Computed values

NaCu2O2 (Pnma) / r2SCAN / magnetic moment per atom 0.0 μB per atom
CsPd$_2$Sb (P4/nmm) / r2SCAN / magnetic moment per atom 0.0 μB per atom
Ti6ZnSn (Pm-3) / r2SCAN / magnetic moment per atom 0.0 μB per atom
Sc4Zn (C2/m) / r2SCAN / magnetic moment per atom 0.0 μB per atom
V$_3$GeC$_2$ (P6$_3$/mmc) / r2SCAN / magnetic moment per atom 0.0 μB per atom
Mg$_5$Au$_4$Bi (P4/mmm) / r2SCAN / magnetic moment per atom 0.0 μB per atom
Mg$_2$Al$_2$S$_5$ (P-3m1) / HSE06 / magnetic moment per atom 0.0 μB per atom
PbInO$_2$ (R-3m) / r2SCAN / magnetic moment per atom 0.0 μB per atom